Mg2C3 (space group Pnnm) by r2SCAN meta-GGA -> Fröhlich binding energy for holes 134 meV, large-polaron binding energy for electrons 82 meV
GaAlSb2 (space group I-42d) by r2SCAN meta-GGA -> Fröhlich binding energy for holes 3 meV, large-polaron binding energy for electrons 2 meV
takedaite (tricalcium borate) by r2SCAN meta-GGA -> Fröhlich binding energy for holes 324 meV, large-polaron binding energy for electrons 164 meV
orthorhombic Al$_{4}$GaP$_{5}$ (space group Imm2) by r2SCAN meta-GGA -> Fröhlich binding energy for holes 22 meV, large-polaron binding energy for electrons 15 meV
orthorhombic SnZnAsP (space group I2$_{1}$2$_{1}$2$_{1}$) by r2SCAN meta-GGA -> Fröhlich binding energy for holes 6 meV, large-polaron binding energy for electrons 2 meV
rhombohedral GaCdSbTe (space group R3m) by r2SCAN meta-GGA -> Fröhlich binding energy for holes 4 meV, large-polaron binding energy for electrons 1 meV
monoclinic Zn$_{2}$Ba$_{2}$AsPO (space group Cm) by r2SCAN meta-GGA -> Fröhlich binding energy for holes 43 meV, large-polaron binding energy for electrons 33 meV
titanium(IV) oxide-II (space group Pbcn) by r2SCAN meta-GGA -> Fröhlich binding energy for holes 225 meV, large-polaron binding energy for electrons 235 meV
cubic IrSbTe (space group P2$_{1}$3) by r2SCAN meta-GGA -> Fröhlich binding energy for holes 4 meV, large-polaron binding energy for electrons 8 meV
orthorhombic barium disilicate by r2SCAN meta-GGA -> Fröhlich binding energy for holes 460 meV, large-polaron binding energy for electrons 151 meV
orthorhombic GaCdON (space group Pca2$_{1}$) by r2SCAN meta-GGA -> Fröhlich binding energy for holes 97 meV, large-polaron binding energy for electrons 31 meV
cubic GeSi$_{7}$ (space group P$\bar{4}$3m) by r2SCAN meta-GGA -> Fröhlich binding energy for holes 0.0 meV, large-polaron binding energy for electrons 0.0 meV
rhombohedral AlSiP (space group R3m) by r2SCAN meta-GGA -> Fröhlich binding energy for holes 10 meV, large-polaron binding energy for electrons 10 meV
cubic aluminum monophosphide by r2SCAN meta-GGA -> Fröhlich binding energy for holes 25 meV, large-polaron binding energy for electrons 17 meV
monoclinic Nd$_{2}$LaNa$_{3}$Te$_{6}$ (space group C2/m) by r2SCAN meta-GGA -> Fröhlich binding energy for holes 35 meV, large-polaron binding energy for electrons 31 meV
BaSi6N8 (space group Imm2) by r2SCAN meta-GGA -> Fröhlich binding energy for holes 193 meV, large-polaron binding energy for electrons 149 meV
cubic boron monoarsenide (space group F$\bar{4}$3m) by r2SCAN meta-GGA -> Fröhlich binding energy for holes 0.4 meV, large-polaron binding energy for electrons 0.4 meV
tetragonal Zr$_{3}$GeO$_{8}$ (space group I$\bar{4}$2m) by r2SCAN meta-GGA -> Fröhlich binding energy for holes 255 meV, large-polaron binding energy for electrons 206 meV
monoclinic hafnium trisulphide (HfS$_{3}$) (space group P2$_{1}$/m) by r2SCAN meta-GGA -> Fröhlich binding energy for holes 25 meV, large-polaron binding energy for electrons 26 meV
AlAsO4 (space group P3121) by r2SCAN meta-GGA -> Fröhlich binding energy for holes 574 meV, large-polaron binding energy for electrons 142 meV
triclinic Al$_{11}$O$_{15}$N (space group P1) by r2SCAN meta-GGA -> Fröhlich binding energy for holes 540 meV, large-polaron binding energy for electrons 158 meV
Cu3N (space group Pm-3m) by r2SCAN meta-GGA -> Fröhlich binding energy for holes 2 meV, large-polaron binding energy for electrons 1 meV
tetragonal AlInSb$_{2}$ (space group P$\bar{4}$m2) by r2SCAN meta-GGA -> Fröhlich binding energy for holes 3 meV, large-polaron binding energy for electrons 2 meV
stannite-type AZTS by r2SCAN meta-GGA -> Fröhlich binding energy for holes 25 meV, large-polaron binding energy for electrons 11 meV